rhombohedral SnGe4 (No. 160) / GFN1-xTB (tight binding) / elastic Debye temperature θD: 255.2 K